When an intermediate of the gas-phase reaction C6H5NH2 + SiCl(OSiH3)3 → HCl + Si(OSiH3)3(NHC6H5) (singlet, whose only reacting bonds are the old H-N and the new Si-N; second reactant: a molecular model of a chloride; surface modeled: silica) is calculated with ωB97M-V//ωB97X-D3(BJ) (remark: not checked against measurements), the enthalpy at 298 K relative to the separated reactants is 9.6 kJ/mol. When the product complex of the gas-phase reaction C6H5NH2 + Si(OH)3(Si(OH)3) → SiH(OH)3 + Si(OH)3(NHC6H5) (singlet; second reactant: a molecular model of an oxygen vacancy, which is an Si-Si bond; surface modeled: silica) is calculated with PBE0-D3(BJ)//ωB97X-D3(BJ) (remark: not checked against measurements), the enthalpy at 298 K relative to the separated reactants is -135.1 kJ/mol. When the product complex of the gas-phase reaction Si(CH3)3(NHSi(CH3)3) + Si(OH)(NH2)3 → Si(CH3)3(OSi(NH2)3) + Si(CH3)3(NH2) (singlet; second reactant: a molecular model of a silanol on nitride; surface modeled: silicon nitride) is calculated with PW6B95-D3(BJ)//ωB97X-D3(BJ) (remark: not checked against measurements), the enthalpy at 298 K relative to the separated reactants is -83.8 kJ/mol. We ran PBE0-D3(BJ)//ωB97X-D3(BJ) on the complex formed between MoOF₄ and SiH₃OSiOSiH₃ prior to their gas-phase reaction to MoO(SiF(OSiH₃)₂)F₃ (singlet; second reactant: a molecular model of a twofold Si, which is a silylene; surface modeled: silica) (remark: not checked against measurements) and found that its enthalpy at 298 K relative to the separated reactants is -44.3 kJ/mol. When the product complex of the gas-phase ligand exchange In(CH3)3 + AlCl3 → In(CH3)2Cl + Al(CH3)Cl2 (singlet) is calculated with PBE0-D3(BJ)//ωB97X-D3(BJ) (remark: not checked against measurements), the enthalpy at 298 K relative to the separated reactants is -169.6 kJ/mol. When the product complex of the gas-phase reaction Ru(EtCp)2 + SiH(NH2)3 → RuH(EtCp) + Si(NH2)3(cyclo[C(CH2CH3)CHCHCHCH]) (singlet; second reactant: a molecular model of a hydride on nitride; surface modeled: silicon nitride) is calculated with r2SCAN-D4//ωB97X-D3(BJ) (remark: not checked against measurements), the enthalpy at 298 K relative to the separated reactants is 78.5 kJ/mol. When the reactant complex of the gas-phase ligand exchange MoO2I2 + SiH3N(CH3)2 → MoO2(N(CH3)2)I + SiH3I (singlet) is calculated with PBE0-D3(BJ)//ωB97X-D3(BJ) (remark: not checked against measurements), the enthalpy at 298 K relative to the separated reactants is -44.9 kJ/mol. When the reactant complex of the gas-phase oxidative addition RhCl(PF3)2 + CH4 → RhH(CH3)Cl(PF3)2 (singlet) is calculated with PBE0-D3(BJ)//ωB97X-D3(BJ) (remark: not checked against measurements), the enthalpy at 298 K relative to the separated reactants is -42.2 kJ/mol. We ran ωB97M-V//ωB97X-D3(BJ) on the reactant complex of the gas-phase reaction Hf(CH3O)3Cp + Si(NH2)4 → Hf(CH3O)3(NH2) + Si(NH2)3(cyclo[CHCHCHCHCH]) (singlet; second reactant: a molecular model of an amino group; surface modeled: silicon nitride) (remark: not checked against measurements) and found that its enthalpy at 298 K relative to the separated reactants is -59.2 kJ/mol. We ran PBE0-D3(BJ)//ωB97X-D3(BJ) on the reactant complex of the gas-phase reaction Ru(C2H5)Cp(CO)2 + Si(OH)(CH3)(OSiH3)2 → Ru(OSi(CH3)(OSiH3)2)Cp(CO)2 + C2H6 (singlet; second reactant: a molecular model of a silanol beside a methyl; surface modeled: a low-k organosilicate) (remark: not checked against measurements) and found that its enthalpy at 298 K relative to the separated reactants is -28.6 kJ/mol. We ran r2SCAN-D4//ωB97X-D3(BJ) on the reactant complex of the gas-phase oxidative addition Rh(EtCp)(CO) + NH3 → RhH(EtCp)(NH2)(CO) (singlet) (remark: not checked against measurements) and found that its enthalpy at 298 K relative to the separated reactants is -128.0 kJ/mol. We ran PBE0-D3(BJ)//ωB97X-D3(BJ) on the product adduct of the vapor-phase abstraction step ReF₆ + SiH₃ → ReF₅ + SiH₃F (triplet) (remark: not checked against measurements; strong spin-orbit coupling is left out) and found that its enthalpy at 298 K relative to the separated reactants is -290.6 kJ/mol. When an intermediate of the gas-phase oxidative addition Rh(MeCp) + H2 → RhH2(MeCp) (triplet, with both the old and the new bonds) is calculated with PBE0-D3(BJ)//ωB97X-D3(BJ) (remark: not checked against measurements), the enthalpy at 298 K relative to the separated reactants is -82.6 kJ/mol. We ran r2SCAN-D4//ωB97X-D3(BJ) on an intermediate in the gas-phase ligand metathesis Rh(CH₂CHCH₂)₃ + AlH(CH₃)₂ → RhH(CH₂CHCH₂)₂ + Al(CH₂CHCH₂)(CH₃)₂ (singlet, with both the old and the new bonds) (remark: not checked against measurements) and found that its enthalpy at 298 K relative to the separated reactants is -98.5 kJ/mol. We ran ωB97M-V//ωB97X-D3(BJ) on the reactant complex of the gas-phase abstraction TaBr5 + CH3 → TaBr4 + CH3Br (doublet) (remark: not checked against measurements; strong spin-orbit coupling is left out) and found that its enthalpy at 298 K relative to the separated reactants is -23.8 kJ/mol. When the reactant complex of the gas-phase reaction Mo(CO)5 + Si(OH)(OSiH3)3 → MoH(OSi(OSiH3)3)(CO)5 (singlet; second reactant: a molecular model of a lone silanol; surface modeled: silica) is calculated with ωB97M-V//ωB97X-D3(BJ) (remark: not checked against measurements), the enthalpy at 298 K relative to the separated reactants is -90.2 kJ/mol.